According to WC, a neutral C monovacancy (V(C)) (site 3 of 3) in Hf2Zr2C3 [R3m, no. 160] (28-atom supercell, elemental reference states) (remark: doubtful: it includes the strain energy of another functional's geometry) has a formation energy of 1.97 eV.
At the DFT-PBE level, a neutral As antisite on the P site (As(P)) in Al3PAs2 [P3m1, no. 156] (24-atom supercell, elemental reference states) (remark: doubtful) shows a formation energy of 0.27 eV.
At the PET-MAD-S 1.6 (machine-learned potential) level, neutral H in an interstitial position (H(i)) in KSrNbPO6 [F-43m, no. 216] (40-atom supercell, elemental reference states) shows a formation energy of 1.79 eV.
At the DFT (LDA) level, a neutral Ga monovacancy (V(Ga)) in GaP [I-4m2, no. 119] (biaxially strained by +1.2% in the (001) plane, supercell of 32 atoms, phosphorus-rich) (remark: doubtful: it includes the strain energy of another functional's geometry) shows a formation energy of 3.91 eV.
According to SevenNet-0 (machine-learned potential), a neutral O interstitial in theta-Al2O3 [C2/m] (30-atom cell, O-rich) has a formation energy of 2.36 eV.
According to DFT-PBEsol, a neutral O monovacancy (V(O)) (6-fold site) in BaPbZr2O6 [Amm2, no. 38] (30-atom supercell, elemental reference states) has a formation energy of 6.36 eV.
According to DFT-PBEsol, a neutral O monovacancy (V(O)) (site 1 of 3) in TiO2 [C2221, no. 20] (36-atom host supercell, O-rich regime) (remark: doubtful: it includes the strain energy of another functional's geometry) has a formation energy of 6.25 eV.
According to DFT-PBE, a neutral Hg self-interstitial (Hg(i)) in Hg3Zn3Se5Te [P3m1, no. 156] (36-atom supercell, elemental reference states) (remark: doubtful: it includes the strain energy of another functional's geometry) has a formation energy of 0.88 eV.
At the PET-OMat-S (machine-learned potential) level, a neutral Zr monovacancy (V(Zr)) (site 3 of 4) in HfZr4C2N3 [Cm, no. 8] (30-atom supercell, elemental reference states) shows a formation energy of 4.38 eV.
At the DFT-PBE level, a neutral Al-on-Ru antisite in B2 RuAl [Pm-3m] (32-atom cell, Ru-rich) shows a formation energy of 1.47 eV.
At the PET-OMat-S (machine-learned potential) level, a neutral Mg interstitial in Mg2HgZn2Te5 [Cm] (30-atom cell, from the pure elements) shows a formation energy of 0.52 eV.
According to rev-vdW-DF2, a neutral Mo-on-Te antisite (site 3 of 4) in WMo3Te8 [Pmm2] (24-atom cell, from the pure elements) has a formation energy of 4.15 eV.
At the MACE-MPA-0 (machine-learned potential) level, a neutral O monovacancy (V(O)) (2-fold site) in HfSnGe2O8 [I-4, no. 82] (24-atom supercell, elemental reference states) shows a formation energy of 3.89 eV.
According to MACE-MPA-0 (machine-learned potential), a neutral Mg monovacancy (V(Mg)) in bridgmanite (MgSiO3) (40-atom supercell, elemental reference states) has a formation energy of 7.12 eV.
According to rev-vdW-DF2, a neutral Se antisite on the S site (Se(S)) in Pt3S2Se4 [C2/m, no. 12] (27-atom supercell, elemental reference states) has a formation energy of 0.12 eV.
At the DFT-r2SCAN level, neutral N in an interstitial position (N(i)) in fcc Pt (27-atom supercell, elemental reference states) shows a formation energy of 2.31 eV.
At the PBE+rVV10L level, a neutral Sn monovacancy (V(Sn)) in ordered ZnSn0.5Ge0.5O3 [R3, no. 146] (40-atom supercell, elemental reference states) (remark: doubtful: it includes the strain energy of another functional's geometry) shows a formation energy of 9.34 eV.
At the AM05 level, a neutral S self-interstitial (S(i)) in ZnS [Cm, no. 8] (30-atom host supercell, Zn-rich regime) (remark: doubtful: it includes the strain energy of another functional's geometry) shows a formation energy of 3.99 eV.
At the DFT-PBEsol level, a neutral O monovacancy (V(O)) (site 1 of 4) in Si3CO8 [C2, no. 5] (24-atom supercell, elemental reference states) shows a formation energy of 5.02 eV.
At the r²SCAN+rVV10 level, a neutral Mo antisite on the Al site (Mo(Al)) (next to 10 Al and 2 Mo) in MoAl5 [R-3c, no. 167] (48-atom host supercell, Al-rich regime) shows a formation energy of 2.38 eV.
According to DFT-PBE, a neutral C monovacancy (V(C)) (next to 3 Nb and 3 Ta) in Ta2NbC3 [P-3m1, no. 164] (24-atom supercell, elemental reference states) (remark: doubtful: it includes the strain energy of another functional's geometry) has a formation energy of 0.58 eV.
According to DFT-PBEsol, a neutral Al-on-Cd antisite in spinel CdAl2O4 [Fd-3m] (28-atom cell, from the pure elements) (remark: doubtful: it includes the strain energy of another functional's geometry) has a formation energy of -1.90 eV.
According to rev-vdW-DF2, a neutral S monovacancy (V(S)) (next to 1 Cd and 3 Hg) in ordered Cd0.5Hg0.5S [Cm, no. 8] (biaxially strained by -2.4% in the (10-10) plane, supercell of 32 atoms, pure-element chemical potentials) (remark: doubtful: it includes the strain energy of another functional's geometry) has a formation energy of 0.81 eV.
According to DFT-r2SCAN, a neutral Ti antisite on the Ge site (Ti(Ge)) in ordered TiSi0.5Ge0.5 [C2/m, no. 12] (32-atom supercell, elemental reference states) (remark: doubtful: it includes the strain energy of another functional's geometry) has a formation energy of 0.15 eV.